First-principles data

Formula  Symmetry  System  Theory  Remark  Result
defect chalcopyrite CdGa2Te4  -  +1% biaxial strain in the (100) plane  GGA-PBEsol  -  hole mass (harmonic mean over directions) 0.191 m_e; energy relative to the unstrained cell 0.813 meV/atom; mean in-plane stress, positive in tension 0.466 GPa
ordered MgS0.5Se0.5  P4/mmm  +0.75% uniaxial strain along [110]  GGA-PBEsol  -  hole mass (harmonic mean over directions) 0.405 m_e; energy relative to the unstrained cell 0.381 meV/atom; uniaxial stress, positive in tension 0.881 GPa
SrAl2HfO6  P4/mmm  at 1.5 GPa  GGA-PBEsol  -  hole mass (harmonic mean over directions) 0.826 m_e
SnF4  I4/mmm  +1.6% biaxial strain in the (001) plane  rev-vdW-DF2  doubtful  hole mass (harmonic mean over directions) 3.350 m_e